Computed values

| compound | space group | case | method | remark | volume per atom [Å^3/atom] |
|---|---|---|---|---|---|
| rhombohedral Al1 Cr3 Mn2 S8 | R-3m, #166 | - | r2SCAN+rVV10 | - | 18.2 |
| AuCuSb | P213 | - | PET-MAD-S 1.6 (machine-learned potential) | - | 19.4 |
| triclinic C16H14IN3S2 | P1, #1 | at 4.5 GPa | rVV10 | doubtful: the cell isn't fully relaxed | 9.3 |
| rhombohedral Al2 C3 Ta5 | R-3m, #166 | - | DFT-PBEsol | - | 13.5 |